Calculations on CoCp(CO)2 adsorbed on GaN(0001), with OH on three in four of the top Ga atoms and H2O on the rest (coverage 0.95 per nm², intact) with r2SCAN+rVV10 (remark: not checked against measurements; the slab has an unscreened polarization field; the surface is metastable, as it has a lower form) yield an electronic adsorption energy ΔE_ads, exothermic negative of -0.65 eV.
With rev-vdW-DF2, we obtain for SiMe4 adsorbed on bare TiN(111), ending in Ti (coverage 1.08 per nm², intact) (remark: the same calculation in r2SCAN+rVV10 missed its lab check; at best metastable, as a reacted form is lower in r2SCAN+rVV10) an electronic adsorption energy ΔE_ads, exothermic negative of -0.73 eV.
With rev-vdW-DF2, we obtain for adsorbed CH3C(CH2)CH3 on Al-terminated Ni2Al3(10-11) (remark: this method missed its lab check) an adsorbate binding energy (negative = attractive) of -1.48 eV and a formation energy relative to CH4(g) and H2(g) of 1.81 eV.
Calculations on trisilylamine adsorbed on β-Si3N4(0001) with 6.0 OH and 6.0 NH per nm² (coverage 0.67 per nm², intact) with HSE06-D3//r2SCAN+rVV10 (remark: not checked against measurements; the surface is metastable, as it has a lower form) yield an electronic adsorption energy ΔE_ads, exothermic negative of -0.69 eV.
Calculations on SiH3(NiPr2) on clean Ti(0001) (coverage 0.84 per nm², intact) with r2SCAN+rVV10 (remark: this method missed its lab check; the slab's magnetism is unchecked; the slab's magnetism is probably much exaggerated; at best metastable, as a reacted form is lower in r2SCAN+rVV10) yield an electronic adsorption energy ΔE_ads, exothermic negative of -0.60 eV.
Calculations on Ru(acac)3 adsorbed on Ru(10-15) precovered with 1.2 acac per nm² (1.69 nm² cell, acac: acetylacetonate) with rev-vdW-DF2 (remark: this method missed its lab check on clean surfaces) yield an adsorbate binding energy (negative = attractive) of -4.58 eV and a shift in adsorption energy vs. the clean surface (positive if weaker) of 1.02 eV.
Calculations on cyclo[CH2CH2CH2CHCH] on the Al-terminated (110) surface of D0₂₃ ZrAl3 with RPBE//rev-vdW-DF2 (remark: the same calculation in rev-vdW-DF2 missed its lab check) yield an adsorbate binding energy (negative = attractive) of -0.20 eV and a formation energy relative to CH4(g) and H2(g) of 5.17 eV.
With r2SCAN+rVV10//rev-vdW-DF2, we obtain for atomic F on Al3Ta(110), Al termination, precovered by 17.2 F per nm² (1.4 nm² cell) (remark: the same calculation in rev-vdW-DF2 missed its lab check on clean surfaces; the surface itself rearranges; the layer rearranges into a lower form than its reference; the layer has a lower arrangement that the search missed; may include a further rebuilding of the surface; the layer is metastable) an adsorbate binding energy (negative = attractive) of -4.64 eV and a shift in adsorption energy vs. the clean surface (positive if weaker) of 0.79 eV.
With RPBE//rev-vdW-DF2, we obtain for Ir(CH2CHCH2)3 adsorbed on Ir(100) (remark: the same calculation in rev-vdW-DF2 missed its lab check) an adsorbate binding energy (negative = attractive) of -0.21 eV and a formation energy E_f with respect to solid iridium and gaseous CH4 and H2 of 11.55 eV.
Calculations on AlH3(N(CH3)3) adsorbed on Rh(111) precovered with 9.9 F per nm² (1.01 nm² cell) with RPBE//rev-vdW-DF2 (remark: the same calculation in rev-vdW-DF2 missed its lab check on clean surfaces; an adsorbed state may be short-lived; it may split as it lands) yield an adsorbate binding energy (negative = attractive) of -1.90 eV and a shift in adsorption energy vs. the clean surface (positive if weaker) of 0.94 eV.
With ωB97M-V//r2SCAN+rVV10, we obtain for AlEt3 adsorbed on bare hexagonal La2O3(0001) (coverage 0.83 per nm², intact) (remark: not checked against measurements; counts from the monomer, though the vapour can be largely dimers) an electronic adsorption energy ΔE_ads, exothermic negative of -2.57 eV.
Calculations on CH3CHCH2 adsorbed on Si-terminated CoSi2(111) precovered with 16.1 Si per nm² (1.12 nm² cell) with rev-vdW-DF2 (remark: this method missed its lab check on clean surfaces) yield an adsorbate binding energy (negative = attractive) of -1.23 eV and a shift in adsorption energy vs. the clean surface (positive if weaker) of -0.58 eV.
With RPBE//rev-vdW-DF2, we obtain for MoCl5 adsorbed on Mo(321) precovered with 16.2 B per nm² (1.11 nm² cell) (remark: the same calculation in rev-vdW-DF2 missed its lab check on clean surfaces; it may split as it lands; the search may have missed a lower arrangement of the layer) an adsorbate binding energy (negative = attractive) of -2.09 eV.
Calculations on Hf(NMe2)4 adsorbed on AlN(0001), with three F for every four top Al atoms (coverage 1.00 per nm², intact) with RPBE-D3//r2SCAN+rVV10 (remark: not checked against measurements; partly dissociated, with a bond stretched by over 18%; the slab has an unscreened polarization field; a bond of the surface opens) yield an electronic adsorption energy ΔE_ads, exothermic negative of -4.35 eV.
With vdW-DF2, we obtain for SiMe4 adsorbed on bare Cu(100) (coverage 0.99 per nm², intact) (remark: the same calculation in r2SCAN+rVV10 missed its lab check) an electronic adsorption energy ΔE_ads, exothermic negative of -0.36 eV.
Calculations on N2H4 adsorbed on hydroxylated β-Ga2O3(010) with 5.8 terminal OH and 5.8 bridging OH per nm² (coverage 0.73 per nm², intact) with RPBE-D3//r2SCAN+rVV10 (remark: not checked against measurements) yield an electronic adsorption energy ΔE_ads, exothermic negative of -1.37 eV.
Calculations on Al(Me-amd)I2 adsorbed on NiAl(100) with Al termination (Me-amd: N,N'-dimethylacetamidinate) with optB88-vdW//rev-vdW-DF2 (remark: the same calculation in rev-vdW-DF2 missed its lab check; a bond is so stretched that an adsorbate may be little more than its pieces) yield an adsorbate binding energy (negative = attractive) of -3.82 eV and an E_form (ref. Al(s), CH4(g), NH3(g), HI(g), H2(g)) of -2.95 eV.
With r2SCAN+rVV10//rev-vdW-DF2, we obtain for SiH3CH3 adsorbed on Ni/Si-terminated NiSi(111) precovered with 1.9 Me-amd per nm² (1.54 nm² cell, Me-amd: N,N'-dimethylacetamidinate) (remark: the same calculation in rev-vdW-DF2 missed its lab check on clean surfaces) an adsorbate binding energy (negative = attractive) of -0.38 eV.
With ωB97M-V//r2SCAN+rVV10, we obtain for CH4 adsorbate on monoclinic ZrO2(001) bearing 7.5 bridging F per nm² from fluorination (coverage 0.93 per nm², intact) (remark: not checked against measurements) an electronic adsorption energy ΔE_ads, exothermic negative of -0.29 eV.
With r2SCAN+rVV10, we obtain for Ru(EtCp)2 adsorbed on hydroxylated bixbyite In2O3(111), with 3.4 bridging OH per nm² (coverage 0.56 per nm², intact) (remark: not checked against measurements) an electronic adsorption energy ΔE_ads, exothermic negative of -1.23 eV.
With HSE06-D3//r2SCAN+rVV10, we obtain for W(NtBu)2(NMe2)2 adsorbed on Si(111), with one Cl on each top Si atom (coverage 0.65 per nm², intact) (remark: not checked against measurements; the gap nearly closes, so it's sensitive to the cell and method) an electronic adsorption energy ΔE_ads, exothermic negative of -0.72 eV.
With optB88-vdW//rev-vdW-DF2, we obtain for Cl on Mo3Si(110), Si-terminated and precovered with 8.9 Si adatoms/nm² (1.35 nm² cell) (remark: the same calculation in rev-vdW-DF2 missed its lab check on clean surfaces) an adsorbate binding energy (negative = attractive) of -3.51 eV and a shift in adsorption energy vs. the clean surface (positive if weaker) of -0.19 eV.
With r2SCAN+rVV10//rev-vdW-DF2, we obtain for Al(CH3)2Cl adsorbed on Al-terminated θ-CuAl2(001) precovered with 2.2 Me-amd per nm² (1.83 nm² cell, Me-amd: N,N'-dimethylacetamidinate) (remark: the same calculation in rev-vdW-DF2 missed its lab check on clean surfaces; the layer rearranges into a lower form than its reference) an adsorbate binding energy (negative = attractive) of -1.69 eV.
With r2SCAN+rVV10, we obtain for ClF3 on the bare In0.5Ga0.5As(110) surface (coverage 0.69 per nm², intact) (remark: this method missed its lab check; partly dissociated, with a bond stretched by over 18%; the alloy is an ordered stand-in; at best metastable, as a reacted form is lower in r2SCAN+rVV10) an electronic adsorption energy ΔE_ads, exothermic negative of -1.55 eV.